{"formula": "ZnO", "case": "oxygen-site carbon, charge state +4, off-site C (interstitial–vacancy-like), free-carrier scattering neglected, defect concentration 1×10²⁰ cm⁻³, directionally averaged", "xc": "r²SCAN + T-matrix and Boltzmann transport", "remark": "this method missed its lab check on dopants that give free carriers; the defect's scattering is probably a little low; rough, as an atom is too loosely held to be harmonic", "lattice thermal conductivity κL at 300 K including only the force-constant perturbation of the defect [W/mK]": 13.6}
{"formula": "regular Si-Si bond with added N near the interface of SiO2 on Si0.75Ge0.25(001) strained to Si", "case": "d_int = 1.6 Å (in Si0.75Ge0.25, from interface #1)", "xc": "DFT-HSE06", "remark": "one site in one model; the defect moves or rebonds away from this site; not checked against measurements", "E_bind of N (isolated-atom reference, positive = stable against loss of the atom), same charge +1 with and without the atom [eV]": 7.96, "N binding energy Eb (free-atom reference, EF at the Si0.75Ge0.25 VBM, positive = bound) [eV]": 6.83, "N binding energy relative to the gas-phase atom (positive when bound, EF midway between the VBM and CBM of Si0.75Ge0.25) [eV]": 6.38}
{"formula": "gaseous ZrCl2(OH)", "case": "name: dichloro(hydroxo)zirconium", "xc": "binary-encounter-Bethe (BEB) theory on G0W0 levels//ωB97X-D3(BJ)", "remark": "not checked against measurements", "Maxwellian-averaged ionization rate coefficient at an electron temperature of 2 eV [m³/s]": 5.2e-16, "Maxwellian-averaged ionization rate coefficient at an electron temperature of 3 eV [m³/s]": 3.6e-15, "Maxwellian-averaged ionization rate coefficient at an electron temperature of 5 eV [m³/s]": 2.1e-14, "Maxwellian-averaged ionization rate coefficient at an electron temperature of 10 eV [m³/s]": 1e-13}
{"formula": "Si-O scission in Si(CH2OH)(OH)2-OSiH3 by H3O⁺-mediated hydrolysis in water, modelling a low-k film or a silane-derived monolayer", "case": "explicit solvation by 3 further H2O, 1 mol dm⁻³ etchant, by an associative mechanism", "xc": "ωB97M-V/SMD//B3LYP-D4", "remark": "this method missed its lab check; the change with temperature is unreliable; probably too high, as the hydronium must stay beside the bond", "Gibbs energy of activation at 80 °C taken as the largest increase from the reactants or any preceding minimum [kJ/mol]": 91.2, "base-10 logarithm of the per-bond Eyring rate in s⁻¹ at 80 °C and an etchant concentration of 1 mol L⁻¹": -0.6, "Gibbs energy of activation at 160 °C taken as the largest increase from the reactants or any preceding minimum [kJ/mol]": 107.5, "base-10 logarithm of the per-bond Eyring rate in s⁻¹ at 160 °C and an etchant concentration of 1 mol L⁻¹": 0.0}
{"formula": "single Ni adatom on Ru(0001) with both in-plane lattice constants reduced by 3%", "xc": "RPBE", "remark": "not checked against measurements", "minimum activation energy for surface diffusion by hopping [eV]": 0.179}
{"formula": "non-crystalline Ga-Zn oxide of metal composition Ga:Zn = 5:1", "case": "O atom (bonded to 2 Ga and 1 Zn; 2.98 Å from the defect) at an O vacancy holding two H (charge 0; as two H on metals; the missing O was bonded to 3 Ga; nearest metals Ga at 1.8 Å, Ga at 2.1 Å, Ga at 2.2 Å, Ga at 3.1 Å and Zn at 3.4 Å)", "xc": "LAK on r²SCAN geometries", "remark": "such values missed their lab check; a learned potential made the glass; the sign means little, as η is near 1", "¹⁷O NMR quadrupolar coupling parameter C_Q [MHz]": 4.64}
{"formula": "splitting of Ge(OH)3-OSiH3 (model cluster for the oxide of SiGe) at its Ge–O bond with HF2⁻ as the etchant in aqueous medium", "case": "explicit solvation by 4 further H2O, 1 mol dm⁻³ etchant, by an associative mechanism", "xc": "LC-ωPBE-D3(BJ)/SMD//B3LYP-D4", "remark": "this method missed its lab check", "Gibbs free energy of association of the separated reactants into the reactant complex at 25 °C [kJ/mol]": 12.2, "ΔG‡(TS1) vs. separated reactants (Ge–F formation, 25 °C) [kJ/mol]": 32.5, "G(adduct intermediate) − G(separated reactants) at 25 °C [kJ/mol]": 14.1, "relative Gibbs energy of TS2 (Ge-O cleavage and H transfer, 25 °C, separated reactants = 0) [kJ/mol]": 43.0, "relative Gibbs energy of the post-reaction complex (25 °C, separated reactants as zero) [kJ/mol]": 0.6}
{"formula": "the reaction SiCl4* → SiCl3* + Cl* on Si-terminated CoSi2(111) precovered with 0.7 iPr-dad per nm²", "case": "1.49 nm² cell, iPr-dad: 1,4-diisopropyl-1,4-diazabutadiene", "xc": "RPBE//rev-vdW-DF2", "remark": "the reactant is unbound in this method, so this means little", "intrinsic activation energy of the surface step, from the adsorbed reactant [eV]": 1.40}
{"formula": "gaseous PdCl2(tmeda)", "case": "name: dichloro(tetramethylethylenediamine)palladium", "xc": "ωB97M-V//ωB97X-D3(BJ)", "remark": "not checked against measurements; far from the other functionals", "ionisation energy (vertical) [eV]": 8.45}
{"formula": "hydrogen interstitial (H_i) in amorphous SnO2", "case": "Fermi level at the conduction band edge, relative to ½H2", "xc": "DFT-r2SCAN", "remark": "a learned potential made the glass; not checked against measurements; some of its traps are shallow in r2SCAN, and may ionise in a larger cell", "std. dev. of formation energy over sites, q = -1 [eV]": 0.44}
{"formula": "gaseous GaH2(OtBu)", "case": "name: (tert-butoxo)dihydridogallium", "xc": "G0W0@ωB97X-D3(BJ)//ωB97X-D3(BJ)", "ionization energy of occupied level 1, counted from the highest, degenerate levels grouped [eV]": 10.1}
{"formula": "Ge–Si bond scission in aqueous GeH(OH)2-SiH3, a molecular model of SiGe, by H2O with the aid of H3PO4", "case": "direct mechanism with no adduct intermediate, 3 additional explicit waters, etchant concentration 1 mol/L", "xc": "r²SCAN-D4/SMD//B3LYP-D4", "remark": "this method missed its lab check; the change with temperature is unreliable; ωB97M-V's barriers for Ge and SiGe are far above those from measured etch rates", "base-10 logarithm of the per-bond Eyring rate in s⁻¹ at 80 °C and an etchant concentration of 1 mol L⁻¹": -11.1, "base-10 logarithm of the per-bond Eyring rate in s⁻¹ at 160 °C and an etchant concentration of 1 mol L⁻¹": -8.5}